Computed values

gaseous Ru(CO)2(N2), name: dicarbonyl(dinitrogen)ruthenium by r2SCAN-D4//ωB97X-D3(BJ) (remark: not checked against measurements) => vertical ionisation energy (VIE) 7.52 eV, adiabatic IE 7.49 eV, vertical electron affinity (VEA) 1.46 eV, adiabatic electron affinity 1.81 eV, anion VDE 1.97 eV
gaseous InCl3(NHMe2), name: trichloro(dimethylamine)indium by ωB97M-V//ωB97X-D3(BJ) (remark: not checked against measurements) => vertical ionisation energy (VIE) 11.01 eV, adiabatic IP (cation fragments into a weakly bound complex) 9.21 eV, adiabatic electron affinity 1.38 eV, anion VDE 2.64 eV
gaseous MnF3, name: manganese trifluoride by PBE0-D3(BJ)//ωB97X-D3(BJ) (remark: not checked against measurements; the double hybrid and the other functionals disagree) => vertical ionisation energy (VIE) 12.44 eV
gaseous Me2CO, name: acetone by B2GP-PLYP-D3(BJ)//ωB97X-D3(BJ) => vertical ionisation energy (VIE) 9.77 eV, adiabatic IE 9.63 eV
gaseous Te(OMe), name: methoxotellurium by CCSD(T)//ωB97X-D3(BJ) (remark: not checked against measurements) => vertical ionisation energy (VIE) 8.39 eV, adiabatic IE 8.31 eV, vertical electron affinity (VEA) 1.71 eV, adiabatic electron affinity 1.89 eV, anion VDE 1.93 eV
gaseous FeI2(CO), name: carbonyldiiodoiron by CCSD(T)//ωB97X-D3(BJ) (remark: not checked against measurements) => vertical ionisation energy (VIE) 8.74 eV, adiabatic ionisation energy to the rearranged cation 8.96 eV, adiabatic electron affinity 2.85 eV
gaseous AsH2(OtBu), name: (tert-butoxy)arsine by B2GP-PLYP-D3(BJ)//ωB97X-D3(BJ) (remark: not checked against measurements) => vertical ionisation energy (VIE) 9.60 eV
gaseous SiF4(NHMe2), name: (dimethylamine)tetrafluorosilicon by PBE0-D3(BJ)//ωB97X-D3(BJ) (remark: not checked against measurements) => vertical ionisation energy (VIE) 11.45 eV, adiabatic IP (cation fragments into a weakly bound complex) 8.34 eV
gaseous Pt(CO), name: carbonylplatinum by PBE0-D3(BJ)//ωB97X-D3(BJ) (remark: not checked against measurements) => vertical ionisation energy (VIE) 9.21 eV, vertical electron affinity (VEA) 1.09 eV, adiabatic electron affinity 1.14 eV, anion VDE 1.15 eV
gaseous BMe2(O2CH), name: (formato)dimethylborane by r2SCAN-D4//ωB97X-D3(BJ) (remark: not checked against measurements) => vertical ionisation energy (VIE) 10.69 eV, adiabatic IE 9.58 eV
gaseous Rh(Me-amd), name: (N,N'-dimethylacetamidinato)rhodium by ωB97M-V//ωB97X-D3(BJ) (remark: not checked against measurements; a ground state's spin is unsure) => vertical ionisation energy (VIE) 6.40 eV, adiabatic IE 6.29 eV, adiabatic electron affinity 0.26 eV, anion VDE 0.41 eV
gaseous POF, name: fluorooxophosphorus by r2SCAN-D4//ωB97X-D3(BJ) (remark: not checked against measurements) => vertical ionisation energy (VIE) 11.86 eV, adiabatic IE 11.63 eV, vertical electron affinity (VEA) 0.63 eV, adiabatic electron affinity 0.91 eV, anion VDE 1.10 eV
gaseous RuOBr4, name: tetrabromooxoruthenium by PBE0-D3(BJ)//ωB97X-D3(BJ) (remark: not checked against measurements) => vertical ionisation energy (VIE) 9.34 eV, adiabatic ionisation energy to the rearranged cation 9.24 eV, vertical electron affinity (VEA) 3.72 eV, adiabatic electron affinity 4.30 eV, anion VDE 4.62 eV
gaseous Y(OH)3, name: trihydroxoyttrium by r2SCAN-D4//ωB97X-D3(BJ) (remark: not checked against measurements) => vertical ionisation energy (VIE) 9.50 eV, adiabatic IE 9.26 eV
gaseous Ta(NtBu)Cl3, name: (tert-butylimido)trichlorotantalum by PBE0-D3(BJ)//ωB97X-D3(BJ) (remark: not checked against measurements) => vertical ionisation energy (VIE) 9.39 eV, adiabatic IE 8.91 eV, vertical electron affinity (VEA) 0.75 eV, adiabatic electron affinity 1.11 eV, anion VDE 1.73 eV
gaseous MoF2Cl2, name: dichlorodifluoromolybdenum by r2SCAN-D4//ωB97X-D3(BJ) (remark: not checked against measurements) => vertical ionisation energy (VIE) 9.05 eV, adiabatic IE 8.82 eV, vertical electron affinity (VEA) 1.22 eV, adiabatic electron affinity 2.34 eV, anion VDE 3.33 eV